Simulation summary

PET-MAD, by classical dynamics at 300 K predicts that orthorhombic HfSc2Se4 in Cmmm, orthorhombic (temperature: 1200) has a linear CTE at 300 K (MD, universal potential) of 14.2 10⁻⁶/K.

PET-OMat, by classical dynamics at 300 K gives delafossite CrO2Pd (temperature: 1600) a linear CTE at 300 K (MD, universal potential) of 9.7 10⁻⁶/K.